Task: estimate the DFT-r2SCAN result for Cu3TaNbO8 (P1) (remark: not the ground state).
Answer: total magnetic moment per atom 0.23 μB per atom

Task: estimate the DFT-r2SCAN result for a (001)-oriented film of ZrNb2Mo2 (film thickness ~9 Å, plane indexed on the ordered lattice, Cr replacing the outermost Mo atoms).
Answer: total magnetic moment per atom 0.49 μB per atom

Task: estimate the DFT-PBEsol result for a (110)-oriented film of GdAl (~8 Å thick, outermost Al replaced by Ga).
Answer: total magnetic moment per atom 3.72 μB per atom

Q: What does DFT-HSE06 give for the MnCo5Ga2 (1 0 0) surface (I4/mmm, no. 139) (4.0-Å-thick slab)?
A: The total magnetic moment per atom is 1.71 μB per atom.

Q: What does DFT-PBEsol give for EuCu2Si2 (I4/mmm, no. 139)?
A: The total magnetic moment per atom is 1.34 μB per atom.

Q: What does DFT-HSE06 give for the (010) surface of CuHgO2 (C2/m) (4.5 Å film)?
A: The total magnetic moment per atom is 0.08 μB per atom.

Task: estimate the DFT-PBEsol result for the RbMnVBr6 (11-20) surface (P312, no. 149) (13.3-Å-thick slab).
Answer: total magnetic moment per atom 0.78 μB per atom

Task: estimate the DFT-HSE06 result for K2MnI5 (I4mm, no. 107).
Answer: total magnetic moment per atom 0.50 μB per atom